Simulation summary

At the r²SCAN level, substitutional magnesium (12-fold site) in A15 W (1 in 32) shows a mean density of states in a window of roughly ±0.4 eV centred on EF of 0.438 states/eV per atom.

At the WC level, V4Ga2BC (Pm) shows a mean density of states in a window of roughly ±0.4 eV centred on EF of 0.511 states/eV per atom.

According to HSEsol, a cadmium substitutional on copper in RhNiCuZn (#216) (1 in 8) has a mean density of states in a window of roughly ±0.4 eV centred on EF of 0.584 states/eV per atom.

At the PBEsol level, a ruthenium substitutional on tantalum in Ta2Si (#140) (1 in 16) shows a mean density of states in a window of roughly ±0.4 eV centred on EF of 0.597 states/eV per atom.

According to HSE06, a cadmium substitutional on gallium (site 1 of 2) in Cu11Ga3 (#6) (1 in 6) has a mean density of states in a window of roughly ±0.4 eV centred on EF of 0.240 states/eV per atom.

According to r²SCAN, SrYZn2Ga2 (#12) has a mean density of states in a window of roughly ±0.4 eV centred on EF of 0.346 states/eV per atom.

According to HSE06, Bi substituting for Pd in Pd2B (Pnnm) (1 in 16) has a mean density of states in a window of roughly ±0.4 eV centred on EF of 0.205 states/eV per atom.

At the r²SCAN level, CrMn2Si (#225) shows a mean density of states in a window of roughly ±0.4 eV centred on EF of 0.659 states/eV per atom.

According to HSE06, MgZrPtPd (#216) has a mean density of states in a window of roughly ±0.4 eV centred on EF of 0.492 states/eV per atom.

At the MS0 level, Rh2WO6 (#136) shows a mean density of states in a window of roughly ±0.4 eV centred on EF of 0.155 states/eV per atom.

According to HSE06, a phosphorus substitutional on nitrogen in ScZr4N4 (#87) (1 in 16) has a mean density of states in a window of roughly ±0.4 eV centred on EF of 0.291 states/eV per atom.

According to HSE06, a neutral Mo-on-Se antisite (site 4 of 6) in NbMo3Se6Te2 (P3m1) (36-atom cell) (remark: doubtful: the cells may differ in a second way, such as a distortion that only some of them made, so their differences needn't come from the stated change) has a mean density of states in a window of roughly ±0.4 eV centred on EF of 0.110 states/eV per atom.

At the mBEEF level, a zirconium substitutional on scandium (14-fold site) in Sc4Pt2NiZn (#166) (1 in 16) shows a mean density of states in a window of roughly ±0.4 eV centred on EF of 0.635 states/eV per atom.

At the r²SCAN level, a neutral arsenic-site vacancy in RbMnAs (#129) (24-atom cell) (remark: doubtful: this method may have relaxed the cell to another structure than the given one) shows a mean density of states in a window of roughly ±0.4 eV centred on EF of 0.310 states/eV per atom, a spin polarization around the Fermi energy of -7.13 %, a total magnetization of the cell of 0.756 μB and a maximum site-projected spin moment of 4.046 μB.

At the LDA (VWN) level, La2Pt5Zn5 (#47) shows a mean density of states in a window of roughly ±0.4 eV centred on EF of 0.469 states/eV per atom.

According to r²SCAN+D3(BJ), a neutral niobium-site vacancy in Nb3Mo13 (#221) (32-atom cell) has a mean density of states in a window of roughly ±0.4 eV centred on EF of 0.619 states/eV per atom.